First-principles data

am-InGaZnO4, Zn atom (bonded to 4 O; 2.26 Å from the defect) at interstitial H (charge -1; as a hydroxyl; nearest metals Zn at 2.2 Å, Zn at 2.3 Å, Ga at 2.4 Å, In at 2.7 Å and In at 3.0 Å) | LAK on r2SCAN geometries (remark: such values missed their lab check; a learned potential made the glass; it may ionize in a larger cell; metals trap two of the electrons, and in HSE06 such forms are almost never as stable as charge +1; includes a lasting rearrangement of the glass) | C_Q(⁶⁷Zn) 20.7 MHz